Simulation summary

HCOOH* → HCO* + OH* on (CH3)3CN/Mo(321) ((CH3)3CN precoverage = 3.0 nm⁻²) (1.67 nm² cell) was studied in rev-vdW-DF2 (remark: this method missed its lab check on clean surfaces' barriers; the layer has a lower arrangement that the search missed; counts from the reactant's rearranged layer; the top may be too high, as its layer is in a higher form than the reactant's; the search may have missed a lower arrangement of the layer; the clean surface's cell may differ in width), where its energy of the transition state less that on the clean surface, both relative to the gas equals 0.49 eV.